{"compound": "HfZr3C4", "space_group": "R-3m", "method": "DFT (r2SCAN)", "elongation of the equilibrium crystal shape": 1, "flatness of the equilibrium crystal habit": 1, "surface area fraction of the dominant form on the equilibrium crystal shape [%]": 100, "mean surface energy of the equilibrium morphology [J m-2]": 1.76, "formation energy of a 5 nm nanoparticle [eV atom⁻¹]": -0.810, "Wulff shape sphericity Ψ": 0.81}
{"compound": "Ba35GdGe16O4", "space_group": "Pm", "method": "DFT (r2SCAN)", "atomic volume [Å^3/atom]": 36.1}
{"compound": "NbCu2Au15In2", "space_group": "C2/m", "method": "hybrid DFT (HSE06)", "theoretical E_g [eV]": 0.00}
{"compound": "ScTa24As16S16", "space_group": "Pm", "method": "DFT (r2SCAN)", "G [GPa]": 54, "Young's modulus (Y) [GPa]": 135}
{"compound": "Co6B2As", "space_group": "Immm", "method": "DFT (r2SCAN)", "atomic volume [Å^3/atom]": 9.7}
{"compound": "TlAg3Al4O12", "space_group": "Im-3", "method": "DFT (r2SCAN)", "G [GPa]": 120, "Young's modulus (Y) [GPa]": 303}
{"compound": "WMn2Zn", "space_group": "Fm-3m", "method": "DFT-PBEsol", "atomic volume [Å^3/atom]": 12.4}
{"compound": "MnSi2", "space_group": "I4/mmm", "method": "DFT-PBEsol", "atomic volume [Å^3/atom]": 11.5}
{"compound": "NiAgCd2", "space_group": "Fm-3m", "system": "(110) surface", "method": "RPBE", "remark": "relaxed again to a volume 8% larger than its try's", "E_ads of CO (RPBE) [eV]": -1.32}
{"compound": "Mg2ScTe4", "space_group": "R-3m", "method": "r²SCAN+rVV10", "magnetic moment [μB/atom]": 0.00}
{"compound": "Ta2W2Co2PbSn", "space_group": "Pmm2", "method": "DFT (r2SCAN)", "mass per unit volume [g/cm3]": 13.85, "decomposition energy ΔE_d (compound minus competing phases) [meV/atom]": 340, "cohesion energy [eV atom⁻¹]": 5.73, "density of states at the Fermi level [per eV per atom]": 0.40}
{"compound": "Cu5Sc3In2O10", "space_group": "C2221", "system": "gap: HSE06", "method": "the Bethe-Salpeter equation (on r²SCAN's bands)", "BSE binding energy of the lowest singlet exciton [eV]": 0.274, "E(first non-dark singlet) − E(S_1) [meV]": 274}